Computed values

* Nb2Sn (space group Cmmm): HISS+SOC elastic Debye temperature 342.5 K
* strontium lithium hafnium selenide (Sr$_2$Li$_2$HfSe$_5$) (space group C2/m), (001) in-plane biaxial strain of -1%: r²SCAN energy relative to the unstrained cell 1.534 meV/atom, mean in-plane stress, positive in tension -1.013 GPa
* phi-In$_2$Ag, under an applied pressure of 1 GPa: HISS (remark: without LO-TO splitting) highest zone-center phonon 189 cm⁻¹
* ordered In$_{0.25}$Al$_{0.75}$As (space group Pmm2): HSE calculated smallest direct gap 1.985 eV
* Sn$_2$PtS$_3$Se$_3$ (space group P3m1): r²SCAN+rVV10 (remark: without LO-TO splitting) highest zone-center phonon 336 cm⁻¹
* beryllium zinc cadmium telluride (BeZnCd$_4$Te$_6$) (space group Cm): PET-OMAD-S (machine-learned potential) shear modulus (Hill average) 16.96 GPa, Young's modulus (Hill average) 45.07 GPa, Poisson's ratio (Hill average) 0.329, longitudinal speed of sound in a polycrystal 3.384 km/s, transverse speed of sound in a polycrystal 1.710 km/s, elastic Debye temperature 182.1 K
* Ti2VC2Si (space group P63mc): PET-OMAD-S (machine-learned potential) lowest optical phonon at the zone centre (negative if imaginary) 101.2 cm⁻¹
* intermetallic Ir$_2$Cu$_2$Rh (space group C2/m): HSE lowest optical phonon at the zone centre (negative if imaginary) 54.08 cm⁻¹
* Si$_3$Te$_4$ (space group R$\bar{3}$m): rVV10 (remark: without LO-TO splitting) highest zone-center phonon 292 cm⁻¹
* Zn$_2$Rb$_2$OSe$_2$ (space group C2/m), -2% [100] uniaxial strain: r²SCAN calculated smallest direct gap 2.553 eV
* Mg2Cd4TeSSe4 (space group C2/m), -1.5% biaxial strain in the (001) plane: r²SCAN volume 22 Å³ per atom
* ordered Mg$_{0.2}$Hg$_{0.2}$Zn$_{0.6}$Te (space group R3m): r²SCAN formation energy -0.6 eV per atom
* strontium platinum indium silicide (Sr$_2$Pt$_2$InSi) (space group P4mm): PET-OMat-S (machine-learned potential) (remark: without LO-TO splitting) highest zone-center phonon 282 cm⁻¹
* intermetallic TaIn$_3$ (space group I4/mmm): BEEF-vdW formation energy 0.3 eV per atom
* intermetallic Ni$_3$In (space group P6$_3$/mmc): PBEsol+DMFT largest lasting moment of a d shell in the paramagnet 0.184 μB, largest instantaneous moment of a d shell 1.003 μB, mass enhancement of the quasiparticles 1.869
* Rh7Al (space group Fm-3m): SCAN (remark: doubtful: it includes the strain energy of another functional's geometry) formation energy -0.3 eV per atom